Crystal  Space group  Functional  Remark  Result
Mg6IrPd2  P-3m1  WC  -  calculated band gap 0.0 eV
orthorhombic Ca1 Ga1 Pd1 Sr1  #38  PBEsol  -  bulk modulus 35 GPa
monoclinic Hf1 S1 Se5 Zr2  #8  HSE06+D3  -  calculated band gap 1.2 eV
Cu3Al5  P2/m  PBEsol  -  electron-phonon coupling constant λ 0.345; electrons' mean free path at 300 K 14.28 nm
tetragonal Na2 O2 Zn1  #139  LDA  -  volume 13 Å³/atom
monoclinic ordered PbBrI0.75Cl0.25  #8  rSCAN  doubtful: it includes the strain energy of another functional's geometry  formation energy -1.1 eV/atom
hexagonal sodium yttrium oxide  #194  r2SCAN  without LO-TO splitting  highest zone-center phonon frequency 534 cm-1
trigonal Cd1 Pb1 S1 Se1  #156  PBEsol  -  lowest optical phonon at the zone centre (negative if imaginary) 40.69 cm⁻¹; mean electronic relative permittivity 9.628; long-wavelength refractive index (mean over directions) 3.103